compound & symmetry & theory & lowest optical phonon frequency at Γ (imaginary shown as negative) [cm⁻¹] & mean high-frequency relative permittivity & directionally averaged long-wavelength refractive index & optical anisotropy Δn (ne − no) \\
\hline
Fr2NaScBr2Cl4 & I4/mmm & DFT-PBEsol & 22.77 & 3.228 & 1.797 & 0.018 \\